{"compound": "the aqueous conversion of [TaO(C3H2O4)(OH)2(H2O)]⁻ (distorted octahedral, singlet, ligand bound by 2 carboxyl O) to [TaO(C3H2O4)(OH)2]⁻ (square pyramidal, singlet, ligand bound by 2 carboxyl O)", "system": "balanced by liquid water; ligand, in any protonation state: malonate", "method": "r²SCAN-D4/SMD//B3LYP-D4 with no outer waters", "remark": "not checked against measurements", "standard Gibbs free energy change at 25 °C [kJ/mol]": 12.9}
{"compound": "Ni(EtCp)2 adsorbed on Ni/Si-terminated NiSi(111) precovered with 2.6 Si per nm²", "system": "simulation cell of 1.54 nm² in the surface plane", "method": "RPBE//rev-vdW-DF2", "remark": "the same calculation in rev-vdW-DF2 missed its lab check on clean surfaces", "ΔE_ads (negative for stable adsorption) [eV]": -0.34, "adsorption energy penalty vs. the clean surface (positive = weaker binding) [eV]": 0.25}
{"compound": "clean Al-terminated Pt2Al3(0001) surface (P-3m1)", "system": "surface termination: first layer 0.97 Å above second layer ((Pt)), primitive in-plane cell", "method": "DFT-r2SCAN", "surface interlayer relaxation Δd12/d0 (negative for contraction) [%]": -14.3}
{"compound": "low-density a-InGaZnO4 (ρ = 5.24 g/cm³)", "system": "Zn atom (bonded to 4 O; 3.37 Å from the defect) at an O vacancy (charge 0; the missing O was bonded to 1 In, 1 Ga and 1 Zn; nearest metals Ga at 1.5 Å, In at 1.9 Å, Zn at 3.0 Å, Zn at 3.4 Å and Zn at 3.7 Å)", "method": "HSE06 on r²SCAN geometries", "remark": "such values missed their lab check; a learned potential made the glass", "QCC C_Q for Zn-67 [MHz]": -16.1}
{"compound": "gas-phase ion-pair process e⁻ + Bi(SiH3)2 → Bi(SiH3)⁺ + SiH3⁻ + e⁻", "method": "B2GP-PLYP-D3(BJ)//ωB97X-D3(BJ)", "remark": "not checked against measurements", "thermodynamic threshold (T = 0 K) [eV]": 8.29}
{"compound": "MoOBr surface species on a Mo3Si(110) slab with silicon termination", "method": "detailed balance with unit sticking on r²SCAN+rVV10//rev-vdW-DF2", "remark": "the same calculation in rev-vdW-DF2 missed its lab check on binding energies", "log10 of the desorption rate constant in s⁻¹ at 200 °C": -35.5, "log10 of the desorption rate constant in s⁻¹ at 300 °C": -26.1, "log10 of the desorption rate constant in s⁻¹ at 400 °C": -19.5}
{"compound": "strontium-doped R3m InGaZnO4 with a dopant concentration of 3.1×10²¹ cm⁻³ (25% of the zinc sites)", "system": "crystal with separate Ga and Zn layers, neutral dopants in a periodic supercell, undoped r2SCAN lattice parameters, without SOC", "method": "HSE06 on r²SCAN geometries", "remark": "this method missed its lab check; other states lie between the host-like edges", "calculated doping-induced change in the separation of the host-like conduction and valence band edges [eV]": 0.392}
{"compound": "4H-SiC (P63mc) with B on 2.08% of the Si sites (1.0×10²¹ cm⁻³)", "system": "periodic array of neutral dopants, site beside 4 C (hexagonal), at the undoped r2SCAN lattice, site symmetry 3m, no spin-orbit coupling", "method": "TASK on r²SCAN geometries", "remark": "the same calculation in HSE06 missed its lab check; another form is close in energy, and other methods may prefer it", "optical m* for p-type carriers [m0]": 1.03, "bare plasma frequency ωp [eV]": 1.16}
{"compound": "Si adatom on the mixed Pd/Si-terminated Pd2Si(10-10) surface (Fe2P structure)", "system": "unreconstructed, termination with the lowest surface energy", "method": "DFT-r2SCAN", "remark": "this method missed its lab check on pure metals' adatoms; the crystal distorts easily, so it may depend on the cell", "migration barrier along [001] [eV]": 0.79, "E_f + Em, diffusion ∥ [001], stoichiometric, 300 °C [eV]": 1.44, "ΔE_mig (∥ [001], relative to lowest metastable state on path) [eV]": 0.52, "hopping barrier across [001] [eV]": 0.87, "diffusion activation energy Q = E_f + Em across [001], stoichiometric crystal at 300 °C [eV]": 1.52}
{"compound": "Ir substituting for Pt in free-standing monolayer 1T-PtSe2", "method": "r²SCAN+rVV10 + spin-orbit coupling", "remark": "such values missed their lab check", "(0/+) thermodynamic transition level above the valence band edge [eV]": -0.30, "donor ionization energy (0/+) [eV]": 1.70, "charge-state transition energy E(+1/0) on the absolute vacuum scale [eV]": -6.05, "acceptor ionization energy (−/0) [eV]": 0.48, "(−/0) thermodynamic transition level below the conduction band edge [eV]": 0.91, "charge-state transition energy E(0/-1) on the absolute vacuum scale [eV]": -5.27}
{"compound": "gaseous Ta(OMe)3⁻", "system": "doublet, anion of: trimethoxotantalum", "method": "ωB97X-D3(BJ)", "remark": "the ion is at best metastable", "zero-point energy [eV]": 3.338}
{"compound": "elementary step Ti(NH)I3* + H* → Ti(NH)I2* + HI* on N/Ti-terminated TiN(100)", "method": "harmonic transition-state theory on rev-vdW-DF2", "remark": "this method missed its lab check on barriers; only an estimate, as no saddle converged", "log10 of the site-normalized forward rate constant in s⁻¹ at unit coverages, 200 °C": -3.2, "log10 of the site-normalized forward rate constant in s⁻¹ at unit coverages, 300 °C": -0.3, "log10 of the site-normalized forward rate constant in s⁻¹ at unit coverages, 400 °C": 1.7, "log10 of the reverse rate coefficient in s⁻¹ per surface site at 300 °C, for unit coverages of the reacting species": 12.3}
{"compound": "TiCl4 on θ = 0.5 ML O (threefold hollows, 2×1) on Mo(110)", "system": "molecular adsorption, coverage 0.89 nm⁻²", "method": "rev-vdW-DF2", "remark": "partly dissociated, with a bond stretched by over 18%; at best metastable, as a reacted form is lower in r2SCAN+rVV10", "length of the shortest adsorbate-to-surface Ti-O bond [Å]": 2.04}
{"compound": "gaseous As(NH2)2", "system": "name: diamidoarsenic", "method": "ωB97M-V without VV10//ωB97X-D3(BJ)", "net dipole moment [D]": 0.10}
{"compound": "AlN (wurtzite), In content 16.7% of all cation sites, In in alternate (0001) layers only", "system": "relaxed lattice, Al40In8N48 simulation cell, single ferroelectric domain", "method": "r²SCAN+rVV10", "clamped-ion piezoelectric constant e33 [C m⁻²]": -0.52, "ionic contribution to the piezoelectric coefficient e33 [C m⁻²]": 1.84, "clamped-ion component C33 of the elastic tensor [GPa]": 454}
{"compound": "tetragonal copper dialuminide (CuAl2)", "space_group": "I4/mcm", "system": "vacancy-mediated nickel diffusion, on the Al sublattice, in a pair with one Al vacancy", "method": "DFT-r2SCAN", "remark": "not checked against measurements; activation energies built on it missed their lab check", "activation energy for migration within the (001) plane [eV]": 0.90, "upper bound on the migration barrier for three-dimensional diffusion [eV]": 0.92, "highest transition-state energy among the impurity hops, referenced to the ground-state impurity–vacancy complex [eV]": 0.90}
{"compound": "Ru(0001) with adsorbed cyclo-C(CH2)CHCHCHCH", "method": "optB88-vdW//rev-vdW-DF2", "remark": "the same calculation in rev-vdW-DF2 missed its lab check", "ΔE_ads (negative for stable adsorption) [eV]": -3.61, "energy of formation from CH4(g) and H2(g) [eV]": 4.16}
{"compound": "non-polar Pbcn phase of Hf0.5Zr0.5O2 with 3.12% of the cations replaced by La and 3.12% by Ta", "system": "σ = 0, single SQS configuration, Hf15Zr15LaTaO64", "method": "HSE06 on r²SCAN+rVV10 geometries", "remark": "not checked against measurements", "energy of the highest filled state with respect to the polar Pca2_1 phase's, with the anions as the alignment reference [eV]": -0.28, "anion-aligned conduction band edge, with the polar Pca21 phase's conduction band edge as zero [eV]": 0.23}
{"compound": "gas-phase reaction V(NtBu)(OEt)3 → V(NtBu)(OEt)2 + OEt", "method": "ωB97M(2)//PBE0-D3(BJ)", "remark": "not checked against measurements", "bond dissociation enthalpy at 298 K [kJ/mol]": 385.6}
{"compound": "tetragonal dimolybdenum nitride (Mo2N)", "space_group": "I41/amd", "system": "interstitial tungsten atom", "method": "optB86b-vdW on r²SCAN geometries", "remark": "not checked against measurements; the host's order may not be its lowest; the perfect host can distort, which makes this less sure; a lower, rearranged form of the interstitial may be missing; it pushes an atom of Mo off its site", "heat of solution of W from bulk tungsten [eV]": 6.72}
{"compound": "a-In–Ga–Zn–O with cation ratio In:Ga:Zn = 1:3:2", "system": "O atom (bonded to 3 Ga at 1.85 to 1.94 Å), quenched structure 5, no defects", "method": "r²SCAN with semicore states", "remark": "such values missed their lab check; a learned potential made the glass", "C_Q(¹⁷O) [MHz]": 5.04}
{"compound": "cleavage of NH* to H* + N* on Rh(111) predosed to a coverage of 7.9 NH/nm²", "system": "simulation cell of 1.01 nm² in the surface plane", "method": "harmonic transition-state theory on RPBE//rev-vdW-DF2", "remark": "the layer rearranges into a higher form than its reference, and a lower one may exist", "log10 k_fwd (s⁻¹) at 200 °C": 2.3, "log10 k_fwd (s⁻¹) at 300 °C": 4.3, "log10 k_fwd (s⁻¹) at 400 °C": 5.7, "log10 of the reverse rate coefficient in s⁻¹ per surface site at 300 °C, for unit coverages of the reacting species": 6.3}
{"compound": "a C dangling bond (backed by three Si) near the interface of SiO2 on the polar faces of 4H-SiC (model 3)", "system": "0.8 Å into the 4H-SiC from interface 2, the C face, (000-1), of 4H-SiC against SiO2, total charge 0, reaction: C• + H2 → C-H + H", "method": "HSE06 + transition-state theory with a kT/h prefactor", "remark": "one path at one site in one model; this method missed its lab check", "log10 of the ZPE-corrected forward rate constant in s⁻¹ at 125 °C": 6.8, "log10 of the ZPE-corrected forward rate constant in s⁻¹ at 400 °C": 9.5, "base-10 logarithm of the reverse rate constant (s⁻¹) including zero-point energy at 125 °C": 6.8, "base-10 logarithm of the reverse rate constant (s⁻¹) including zero-point energy at 400 °C": 9.5}
{"compound": "Ge-substituted rutile TiO2 (4 Ge_Ti per 8-f.u. cell)", "system": "space group Cm, single quasi-random configuration, relaxed stress-free cell", "method": "r²SCAN+rVV10", "remark": "not checked against measurements", "average distance from Ti to its bonded neighbors [Å]": 1.944, "shortest Ti–ligand distance [Å]": 1.912, "effective coordination number of Ti": 6, "maximum displacement of titanium atoms from their ideal sites [Å]": 0.08, "average distance from Ge to its bonded neighbors [Å]": 1.900, "shortest Ge–ligand distance [Å]": 1.880}
{"compound": "zircon-type hafnium silicate", "system": "silicon-site boron complexed with oxygen-site fluorine, charge 0, Cs symmetry, local vibrational mode: the 2nd highest of 3", "method": "RPBE at r²SCAN's lattice", "remark": "its lab check passed, but had no case like this; may lie within the host's longitudinal optical band", "mode frequency (harmonic) [cm^-1]": 1134}
{"compound": "Ir(111), with a quarter layer of O in fcc hollows (2×2)", "system": "Cl atom (in Cl2Si; bonded to Si, and to Ir of the surface) of reacted Si2Cl6 (split into Cl2Si (on Ir and O), Cl3OSi (with O from the slab, on Ir) and Cl (on Ir)), coverage 0.98 per nm²", "method": "RPBE ΔSCF on r²SCAN+rVV10 geometries", "remark": "its lab check passed, but had no case like this; other products may be lower", "binding energy Eb of the chlorine 2p3/2 level with respect to the Fermi energy after calibration to one experimental line [eV]": 198.86}
{"compound": "gas-phase reaction InH3(CO) → InH3 + CO", "method": "a collision-limit estimate on CCSD(T)//PBE0-D3(BJ)", "remark": "not checked against measurements; at the collision or kT/h limit", "log₁₀ of the upper-bound high-pressure-limit rate coefficient in s⁻¹ at 200 °C": 13.0, "log₁₀ of the upper-bound high-pressure-limit rate coefficient in s⁻¹ at 300 °C": 13.1}
{"compound": "the gas-phase dissociative ionization e⁻ + Ni(NH3) → Ni⁺ + NH3 + 2 e⁻", "method": "B2GP-PLYP-D3(BJ)//ωB97X-D3(BJ)", "remark": "not checked against measurements; a ground state's spin is unsure", "thermodynamic threshold (T = 0 K) [eV]": 8.31}
{"compound": "pristine RuAl(110)", "system": "Al atom (bonded to O and 2 C, and to 2 Ru of the surface) of intact adsorbed AlMe2(OiPr), adsorbed at an areal density of 1.00/nm²", "method": "r²SCAN ΔSCF on r²SCAN+rVV10 geometries", "remark": "not checked against measurements; at best metastable, as a reacted form is lower", "core-level Al 2p3/2 binding-energy shift (relative to Al bonded to O and 2 C in gaseous AlMe2(OiPr), after adding the adsorbate-free surface's work function) [eV]": -1.98, "initial-state part of the Al 2p3/2 shift (relative to Al bonded to O and 2 C in gaseous AlMe2(OiPr), after adding the adsorbate-free surface's work function) [eV]": 0.88, "final-state (screening) part of the Al 2p3/2 shift (relative to Al bonded to O and 2 C in gaseous AlMe2(OiPr), after adding the adsorbate-free surface's work function) [eV]": -2.86}
{"compound": "amorphous Ga2O3", "system": "Ga atom (bonded to 5 O; 2.62 Å from the defect) at interstitial H (charge -1; as a hydroxyl; nearest metals Ga at 2.6 Å, Ga at 2.6 Å, Ga at 2.8 Å, Ga at 2.8 Å and Ga at 2.9 Å)", "method": "DFT-r2SCAN", "remark": "such values missed their lab check; a learned potential made the glass; metals trap two of the electrons, and in HSE06 such forms are almost never as stable as charge +1", "⁷¹Ga quadrupolar coupling constant C_Q [MHz]": -17.2, "ηQ": 0.67}
{"compound": "CH3CH(CH3)OH* → CH3C(CH3)OH* + H* on W(110)", "method": "optB88-vdW//rev-vdW-DF2", "remark": "the same calculation in rev-vdW-DF2 missed its lab check", "Ea from the adsorbed reactant [eV]": 0.95, "transition-state energy referenced to the vapour-phase reactant [eV]": -0.14}
{"compound": "pseudomorphic Ir on Al(110)", "method": "DFT-PBEsol", "remark": "the same calculation in r2SCAN+rVV10 missed its lab check on wetting; the first layer mixes with or tears the substrate; includes a change of the substrate itself", "wetting energy per atom for monolayer 1 (relative to unstrained bulk metal, negative if wetting is favorable) [eV]": -1.56, "change in surface energy on adding the first monolayer, relative to the bulk metal [J/m²]": -2.20, "average energy per atom to desorb the whole first monolayer as free atoms [eV]": 9.94}